Crystal & Symmetry & System & Theory & Remark & Transverse Lorentz-force magnetoresistance Δρ/ρ (mean over three axes, B × MFP = 100 T nm) [%] & Transverse Lorentz-force magnetoresistance Δρ/ρ (mean over three axes, B × MFP = 1000 T nm) [%] & Longitudinal orbital MR (three-axis average, field × mean free path = 100 T nm) [%] & Longitudinal orbital MR (three-axis average, field × mean free path = 1000 T nm) [%] \\
\hline
Y$_5$S$_7$ & C2/m & r2SCAN-optimized geometry with lattice parameters b < c < a & HSE06 + Boltzmann transport with a constant mean free path & not checked against measurements & 0.85 & 45 & 0.18 & 7.1 \\
Hg$_4$Pt & Im-3m & relaxed using the r2SCAN functional & r2SCAN + spin-orbit coupling + Boltzmann transport with a constant mean free path & not checked against measurements & 2.3 & 130 & 1.0 & 22 \\
InCu$_4$Y & F-43m & relaxed using the r2SCAN functional & PBEsol + Boltzmann transport with a constant mean free path & not checked against measurements; its Fermi surface is small, so slight doping could change this greatly & 4.1 & 230 & 0.25 & 3.0 \\
PdAl & P213 & r2SCAN structure & HSE06 + Boltzmann transport with a constant mean free path & not checked against measurements & 1.7 & 64 & 0.62 & 15 \\